Q: What does DFT (r2SCAN) give for BeMoN2 (R3m)?
A: The incompressibility is 291 GPa.